DFT results

| compound | symmetry | system | functional | remark | result |
|---|---|---|---|---|---|
| the gas-phase silylation TiCpCl3 + Si2H6 → Ti(SiH3)CpCl2 + SiH3Cl | - | - | CCSD(T)//ωB97X-D3(BJ) | not checked against measurements | reaction enthalpy at 298 K 47.2 kJ/mol |
| N on C's site with added H near the interface of SiO2 on 4H-SiC(11-20) | - | 2.4 Å from interface 1, 4H-SiC side | HSE | one site in one model; a metastable level; the passivant doesn't stay bonded at the defect; this method missed its lab check | transition level above valence band of 4H-SiC (+1/0) 0.10 eV |
| GaN(0001)-(2×2):H with N adatoms | - | neutral Ca atom on Ga's site, slab model with a 1.05 nm² lateral cell | HSE06-D3(BJ)//r2SCAN+rVV10 | r2SCAN+rVV10 missed its lab check; its electronic state is in doubt; the polar slab has an unscreened field | segregation energy from the fifth atomic layer to the top atomic layer (a site that bears an adatom) (negative if favourable) -2.84 eV; segregation energy from the fifth atomic layer to the third atomic layer (negative if favourable) -1.55 eV |
| interstitial Be impurity in hydrogenated silicon carbonitride dielectric (amorphous SiCN:H, [H] = 39 at.%) | - | electron chemical potential at midgap | HSE06 on r2SCAN geometries | not checked against measurements; the glass is a bond-switching model; no lower charge was tried | most stable charge state 0.00 e |
| single interstitial Mo atom in a-Pd80Si20 | - | starting positions at the largest voids, after relaxation, mean over sites | PBEsol on r2SCAN geometries | not checked against measurements; a learned potential made the glass; the electronic state varies in some hops | solution energy at the easiest hop's saddle (against bulk Mo) 2.23 eV |
| Mo_3/Si(100)-p(2×2), clean, asymmetric dimers | - | most stable configuration found, no reaction with the surface | r2SCAN+rVV10 | this method missed its lab check; may include a change of the surface itself; an atom lies within the surface; rests on an intact structure that is metastable against reacting with the surface | binding energy per atom against isolated adatoms (positive if bound) 0.42 eV; energy to detach one atom as an isolated adatom 0.33 eV; energy per atom relative to the bulk metal 1.47 eV; binding energy per atom against free atoms (positive if bound) 4.52 eV |
| zinc-blende AlP | F-43m | Mo on Al's site, charge +1, 2 unpaired electrons, no free-carrier scattering, 1e20 defects/cm³, 300 K, relaxation-time approximation | HSE06 (partly with r2SCAN force constants) + T-matrix and Boltzmann transport | the same calculation in r2SCAN missed its lab check on dopants that give free carriers; the defect's scattering is probably a little low; leaves out scattering by the defect's spin or reorientation | phonon frequency (below which 50% of the heat is carried) 3.0 THz; phonon mean free path (below which 50% of the heat is carried) 92 nm |
| Al2Lu | Fd-3m | vacancy-mediated Lu self-diffusion jump, 3.34 Å hop along (0.25, 0.25, 0.25) in fractional coordinates | r²SCAN | not checked against measurements | energy barrier 0.92 eV |
| β-Si3N4 | P63/m | Au on Si's site, charge 0, spin 1/2, about C1 symmetry, nucleus: Au with 4 N at 1.95 to 2.14 Å, part of the defect, 2.14 Å from the atom with the most spin | DD-PBE0 on HSE06 geometries | the ground state is unsure | net spin on the atom (in its Voronoi cell) 0.281 electrons |
| (001) silicon with a nitrided SiO2 dielectric | - | Si atom (bonded to 1 H at 1.50 Å, 1 N at 1.75 Å and 2 Si at 2.33 to 2.35 Å; bonded to the added H; 1.3 Å into the Si from the interface) at a regular Si-Si bond with added 2 H (charge 0; 1.3 Å into the Si from the interface) in a stack | r2SCAN ΔSCF on HSE06 geometries | atoms' shifts narrowly missed their lab check; one small model of the interface; the frozen core made Si's shifts 12% too large in test molecules | core-level Si 2p binding-energy shift (relative to the mean line inside the Si without the defect) 0.83 eV |
| amorphous InGaZnO4 of low density (5.24 g/cm³) | - | O atom (neighbours Ga at 1.80 Å (which has 4 O), Zn at 1.95 Å (4 O), Ga at 1.95 Å (5 O)), defect-free, quenched sample 2, 1 eV broadening, energy scale calibrated to ZnO's measured peak | r2SCAN with half a core hole | not checked against measurements; a learned potential made the glass | peak cross-section of the O K-edge absorption (the only peak) 1.41 Mb |
| rutile TiO2 with 1 Al for Ti and 1 interstitial H in 8 formula units | - | lowest arrangement found, (110) film clamped to the lattice of RuO2, space group P1 | HSE06 on r2SCAN+rVV10 geometries | not checked against measurements | computed band gap 3.8 eV |
| reaction Cu(hfac)2* → Cu(CF3C(O)CC(CF3)O)(hfac)* + H* on Al-terminated θ-CuAl2(001) precovered with 2.7 CH3 per nm² | - | 1.83 nm² cell, hfac: hexafluoroacetylacetonate | harmonic transition-state theory on optB88-vdW//rev-vdW-DF2 | the same calculation in rev-vdW-DF2 missed its lab check on clean surfaces' barriers; the barrier may be too high, as the path starts above the reactants' lowest state; the surface itself rearranges; may be too fast, as any rise to the separated fragments isn't counted | log10 of the reaction probability per collision from the gas (300 °C, if the layer doesn't block it) 0.0 |
| rutile germania | P42/mnm | substitutional In on the Ge site (InGe), Δμi = 0 for all elements, relative to the elemental phases | rev-vdW-DF2 with HSE06 band edges | not checked against measurements | formation energy with Fermi level in mid gap 2.54 eV; most stable charge with Fermi level in mid gap -1 e |
| the gas-phase ion-pair formation e⁻ + SiCl3(OSiMe3) → SiCl2(OSiMe3)⁺ + Cl⁻ + e⁻ | - | - | B2GP-PLYP-D3(BJ)//ωB97X-D3(BJ) | not checked against measurements | thermochemical threshold energy at 0 K 8.17 eV |
| Ti5Si3 | P63/mcm | neutral Ti vacancy | optB86b-vdW on r2SCAN geometries | not checked against measurements | formation energy (against bulk Ti) 2.82 eV |
| OH-terminated amorphous Al2O3 (7.2 OH nm⁻²) | - | reaction C4H7O2* + H* → nPrCOOH at a full inhibitor layer of butanoic acid (bound by nPrCOOH + OH* → C4H7O2* + H2O; 4.5 per nm²), 1.11 nm² of surface per supercell | r2SCAN+rVV10 | this method missed its lab check on layers' densities and losses; one patch of a glass that a learned potential made; the slab has a lower form | activation barrier 1.27 eV; reaction energy (to the adsorbed products) 0.98 eV |
| interstitial H near the interface of orthorhombic HfO2(100) on amorphous SiO2 | - | 0.8 Å into the amorphous SiO2 from interface 2, bonded to 1 O at charge +1, bonded to 2 Hf at charge -1 | HISS | one site in one model; its depth differs with its charge; the same calculation in HSE06 missed its lab check | transition level above valence band of orthorhombic HfO2 (+1/-1) 5.45 eV |
| hydroxylated rutile SnO2(110), with 4.7 terminal OH and 4.7 bridging OH per nm², after adsorbing 4.7 HCl per nm² | - | periodic surface cell, 1.29 nm² in area | rev-vdW-DF2//r2SCAN+rVV10 | sensitive to the slab's thickness | shift of the vacuum level from the unmodified surface (against the potential deep in the slab) 0.60 eV |
| amorphous 3:1:1 indium-gallium-zinc oxide | - | O atom (bonded to 1 In and 3 Zn; 2.66 Å from the defect) at an O vacancy holding one H (charge +1; as H on metal; the missing O was bonded to 1 In and 3 Zn; nearest metals In at 2.0 Å, Zn at 2.1 Å, Zn at 2.2 Å, Zn at 2.7 Å and Zn at 3.2 Å) | LAK on r2SCAN geometries | such values missed their lab check; a learned potential made the glass | quadrupole coupling C_Q of ¹⁷O 1.82 MHz |
| layered hexagonal phase of Ga0.75Sc0.25N with a boron cation fraction of 12.5%, constrained to stay flat | - | no applied stress, one SQS realization with cell contents Ga30Sc12B6N48 | LDA | not checked against measurements | energy relative to the wurtzite phase 228.9 meV per formula unit |
| BO on Al/Rh-terminated RhAl(110) | - | - | rev-vdW-DF2 | this method missed its lab check | formation energy (against BH3(g), H2O(g) and H2(g)) -2.12 eV |
| (001)-oriented polar orthorhombic ZrO2 (space group Pca2_1) between short-circuited oxygen-terminated RuO2(100) electrodes | - | 8 cation planes thick, rutile RuO2 strained to fit the film, abrupt single-domain model, polarization counted from cubic fluorite, polarity named as it started | r2SCAN+rVV10 | not checked against measurements; the film's middle turned into the tetragonal phase; an electrode reconstructed | out-of-plane zero-field polarization of the structure in the film's middle (counted from cubic fluorite) 2.8 μC/cm²; out-of-plane strain in the film's middle (relative to the bulk at the same in-plane lattice) -0.1 % |
| the gas-phase reaction [GaH2(vinyl)]2 → 2 GaH2(vinyl) | - | - | a collision-limit estimate on ωB97M-V//PBE0-D3(BJ) | not checked against measurements | log10 of an upper bound on the high-pressure rate constant in s⁻¹ (200 °C) 10.1; log10 of an upper bound on the high-pressure rate constant in s⁻¹ (300 °C) 11.7; log10 of an upper bound on the high-pressure rate constant in s⁻¹ (400 °C) 12.9 |
| butanal adsorbed on amorphous SiO2 with 4.1 OH per nm² | - | not dissociated, surface concentration 0.69E14 cm-2 | r2SCAN+rVV10 | one small patch, and a learned potential made the glass; the surface is metastable, as it has a lower form; at best metastable, as a reacted form is lower in r2SCAN+rVV10 | net Bader charge on the adsorbate 0.05 e; vacuum level shift on adsorption 0.20 eV |
| amorphous 3:1:2 indium-gallium-zinc oxide | - | Ga atom (bonded to 4 O at 1.81 to 1.88 Å) (the lower in coupling of 2 such), quenched structure 7, no defects | r²SCAN | such values missed their lab check; a learned potential made the glass | quadrupole coupling C_Q of ⁷¹Ga 11.4 MHz; field-gradient asymmetry η 0.41 |
| zinc-blende aluminum arsenide | F-43m | Mg at an interstitial site (Mg_i), best-case growth conditions for incorporation, μ_Mg = -0.49 eV with the elemental standard state as zero | r2SCAN with HSE06 band edges | a lower state may be missing; not checked against measurements | formation energy with Fermi level at valence band top (charge +2) -0.44 eV; formation energy with Fermi level at valence band top (charge +1) 1.62 eV; formation energy with Fermi level in mid gap 1.65 eV |
| NiAl | Pm-3m | free-standing 1.07 nm thick (111) film, 13 atomic layers, both faces Al-terminated, with 7.1 N atoms/nm² adsorbed in an ordered layer on the top face, 300 K, current along [10-1] | r²SCAN | not checked against measurements | ballistic conductance per width 7.15 G₀/nm; ballistic conductance per cross-sectional area 0.516 ×10¹⁵ S/m²; ratio to the bulk's ballistic conductance per area 0.502; ratio to the bulk's conductivity (at the same constant relaxation time) 0.294; ratio to the clean film's ballistic conductance (along the same crystal direction) 0.758 |
| gas-phase reaction Y(NHtBu)3 → Y(NH2)(NHtBu)2 + Me2C=CH2 | - | - | r2SCAN-D4//PBE0-D3(BJ) | not checked against measurements | reaction enthalpy at 298 K 64.5 kJ/mol |
| gas-phase dissociative ionization e⁻ + SnMeBr2 → SnBr2⁺ + CH3 + 2 e⁻ | - | - | ωB97M-V//ωB97X-D3(BJ) | not checked against measurements | thermochemical threshold energy at 0 K 10.51 eV |
| aqueous [GeF2(OH)3]⁻ ion | - | singlet, trigonal-bipyramidal structure | ωB97M-V/SMD//B3LYP-D4 with no outer waters | - | HOMO energy -11.155 eV; LUMO energy (may be a diffuse state) 0.703 eV; continuum solvation energy -270.7 kJ/mol; dipole moment (about the center of mass) 5.33 D |
| fragmentation of a free BaS molecule into atomic barium and the S⁻ anion upon electron capture | - | - | CCSD(T)//ωB97X-D3(BJ) | not checked against measurements | thermochemical threshold energy at 0 K 2.20 eV |